Calculated properties

Within r²SCAN, Cu₄CrSe₄ (space group #121) is found to have a shear modulus G of 26.4 GPa, a Young modulus of 69.9 GPa, a transverse contraction ratio of 0.33, a mass per unit volume of 5.91 g cm⁻³, a K of 67.1 GPa and a universal anisotropy factor A_U of 0.32.
Within r2SCAN+rVV10, CuSiF6·4H2O (space group P21/c) is found to have a shear modulus G of 19.1 GPa, a Young modulus of 48.2 GPa, a transverse contraction ratio of 0.26, a mass per unit volume of 2.75 g cm⁻³, a K of 30.8 GPa and a universal anisotropy factor A_U of 1.5. Experiment gives it a density of 2.535 g/cm³ (monoclinic).